Simulation summary

* hydroxyl-covered hexagonal La2O3(0001) bearing 10.0 OH groups per square nanometer, O atom (in C5H7O2; bonded to C, and to La of the surface) of reacted acetylacetone (enol) (split into C5H7O2 (on La) and H (on O)), adsorption density 0.83 nm⁻²: r2SCAN ΔSCF on r2SCAN+rVV10 geometries (remark: not checked against measurements; one of several forms of this termination; the surface is metastable, as it has a lower form; other products may be lower) initial-state part of the O 1s shift (relative to O bonded to C in gaseous Hacac) -0.78 eV